{"compound": "hafnium diboride (HfB2)", "space_group": "P6/mmm", "system": "AlB2 structure, under uniaxial tensile stress along [0001]", "method": "r²SCAN", "Hf-B bond length (most elongated bond of this type) under a tensile strain of 12.5% [angstrom]": 2.647, "Hf-B bond length (most elongated bond of this type) under a tensile strain of 15% [angstrom]": 2.676, "Hf-B bond length (most elongated bond of this type) under a tensile strain of 17.5% [angstrom]": 2.706, "Hf-B bond length (most elongated bond of this type) under a tensile strain of 20% [angstrom]": 2.737, "Hf-B bond length (most elongated bond of this type) under a tensile strain of 22.5% [angstrom]": 2.768, "Hf-B bond length (most elongated bond of this type) under a tensile strain of 25% [angstrom]": 2.800}